First-principles data

Q: What does HISS give for Ca on Hf's site next to a vacancy of O in monoclinic HfO2 [P21/c] (on the O site with 3 Hf neighbours at a mean 2.08 Å, net spin 1 μB at charge +1 and 0 μB at charge 0) (remark: one charge is never the lowest (negative U))?
A: The configuration coordinate displacement ΔQ for the +1/0 transition is 3.31 amu^½ Å and the maximum displacement of any atom between the q = +1 and q = 0 geometries is 0.23 Å.

Task: estimate the HSE06 result for an O vacancy (charge +1; the missing O was bonded to 3 Ga; nearest metals Ga at 1.8 Å, Ga at 2.2 Å, Ga at 2.2 Å, Ga at 2.7 Å and Ga at 3.4 Å) in amorphous In-Ga oxide (In:Ga = 1:5) (remark: not checked against measurements; a learned potential made the glass).
Answer: energy above the average of the two neighbouring charge states (positive values indicate a form that is never stable) 1.31 eV

Q: What does ωB97M-V//ωB97X-D3(BJ) give for the gas-phase ligand exchange SiH2I2 + Al(N(CH3)2)3 → SiHI2N(CH3)2 + AlH(N(CH3)2)2?
A: The transmission coefficient κ (Eckart tunneling, highest TS, 100 °C) is 1, the transmission coefficient κ (Eckart tunneling, highest TS, 200 °C) is 1, the transmission coefficient κ (Eckart tunneling, highest TS, 300 °C) is 1 and the transmission coefficient κ (Eckart tunneling, highest TS, 400 °C) is 1.

Q: What does ωB97M-V/SMD//B3LYP-D4 give for silicon cluster Si(SiH3)F2-H: Si-H cleavage by aqueous OH⁻ with N(CH3)4⁺ (with 3 extra water molecules treated explicitly, 1 mol L⁻¹ preassembled etchant, via an associative pathway) (remark: this method missed its lab check; another path, with a much lower barrier, may be taken instead)?
A: The gas-phase electronic contribution to the activation free energy at 25 °C is 61.8 kJ/mol, the continuum solvation component of the Gibbs free energy barrier at 25 °C is 21.8 kJ/mol, the zero-point energy contribution to the Gibbs free energy of activation at 25 °C is -16.4 kJ/mol, the finite-temperature enthalpy correction to the Gibbs free energy barrier (without ZPVE) at 25 °C is -0.6 kJ/mol and the ΔG‡ − ΔH‡ at 25 °C (entropic term, −TΔS‡) is -0.6 kJ/mol.

Q: What does r²SCAN ΔSCF give for a Sc dopant on an Al site next to a Sc dopant on an Al site in wurtzite aluminum nitride [No. 186] (charge 0, atom: Sc with 5 N at 2.04 to 2.88 Å, part of the defect) (remark: such values missed their lab check, which had only other elements)?
A: The Sc 2p BE shift referenced to the scandium-on-aluminum defect with charge 0 is -0.07 eV, the Sc 2p BE shift due to initial-state effects, relative to the Sc-on-Al defect at q = 0 is -0.05 eV and the Sc 2p XPS shift due to final-state effects (referenced to scandium substituting for aluminum in the 0 charge state) is -0.02 eV.

Task: estimate the HSE06 on r²SCAN geometries result for a Ga atom (bonded to 4 O; 3.14 Å from the defect) at interstitial H (charge -1; as H on metal; nearest metals Ga at 1.5 Å, Zn at 2.1 Å, Ga at 2.7 Å, Zn at 2.9 Å and Ga at 3.1 Å) in amorphous gallium zinc oxide with an atomic Ga:Zn ratio of 1:1 (remark: such values missed their lab check; a learned potential made the glass; usually not the lowest form at this charge; includes a lasting rearrangement of the glass).
Answer: ⁷¹Ga quadrupole coupling constant (C_Q) -11.8 MHz

Q: What does r²SCAN give for antisite S on the Zn sublattice in zinc-blende ZnS (charge +2, Cs symmetry, further mode above the host's phonon bands: the 6th highest of 7 calculated, largest on an S with 4 Zn as neighbours) (remark: the structure may be metastable in r2SCAN; the ground state's spin is unsure; the defect has a further local mode, which wasn't calculated)?
A: The ν_harm is 366 cm⁻¹.

Q: What does r²SCAN give for an O atom (bonded to 4 In; 3.61 Å from the defect) at interstitial H (charge -1; as a hydroxyl; nearest metals In at 2.6 Å, In at 2.7 Å, In at 2.8 Å, In at 3.5 Å and In at 3.6 Å) in amorphous In2O3 (remark: such values missed their lab check; a learned potential made the glass; the structure isn't a minimum in HSE06; it may ionize in a larger cell; metals trap two of the electrons, and in HSE06 such forms are almost never as stable as charge +1; includes a lasting rearrangement of the glass; the sign means little, as η is near 1)?
A: The C_Q (e²qQ/h) of ¹⁷O is -2.47 MHz and the electric-field-gradient (EFG) asymmetry η is 0.94.

Task: estimate the harmonic transition-state theory on optB88-vdW//rev-vdW-DF2 result for the reaction CH3OH* → CH3* + OH* on Ru(0001) precovered with 1.3 dmbd per nm² (1.59 nm² cell, dmbd: 2,3-dimethylbutadiene) (remark: the same calculation in rev-vdW-DF2 missed its lab check on clean surfaces' barriers; only an estimate, as no saddle converged).
Answer: log10(k1/s⁻¹), forward step, T = 200 °C 0.8, log10(k1/s⁻¹), forward step, T = 300 °C 2.9, log10(k1/s⁻¹), forward step, T = 400 °C 4.4, lg(k_rev/s⁻¹) at 300 °C, site-normalised, unit coverages -4.3 and log10 of the probability of reaction per impinging gas molecule at 300 °C, provided the layer does not block it -7.7

Q: What does r²SCAN give for a F dopant on an O site next to an In dopant on a Ga site in beta-gallium oxide (net charge +1, Ga and O sites with Ga–O bond lengths of 1.94–2.07 Å (×6) and 1.84–1.94 Å (×3) respectively)?
A: The Bader effective charge of an individual O atom at a distance of 2.2 Å from the defect center is -1.30 e, the O Bader charge averaged over 2 atoms located 2.4 Å from the center of the defect is -1.29 e, the Bader effective charge of an individual O atom at a distance of 2.5 Å from the defect center is -1.28 e, the Bader effective charge of an individual Ga atom at a distance of 2.5 Å from the defect center is 2.00 e, the Bader effective charge of an individual Ga atom at a distance of 2.7 Å from the defect center is 1.94 e and the Bader effective charge of an individual O atom at a distance of 2.9 Å from the defect center is -1.29 e.

Q: What does r²SCAN give for Ni migration by the vacancy mechanism in Au [Fm-3m] (on Au's site, paired with a vacancy of Au) (remark: this method missed its lab check on differences between solutes)?
A: The Q with thermal equilibrium vacancies is 1.09 eV and the activation energy of diffusion at a fixed vacancy concentration is 0.66 eV.

Q: What does r²SCAN-D4//ωB97X-D3(BJ) give for the gas-phase dissociative ionization e⁻ + TeH(SMe) → TeH + SMe⁺ (rearranged) + 2 e⁻ (remark: not checked against measurements)?
A: The thermodynamic threshold energy at 0 K is 10.00 eV.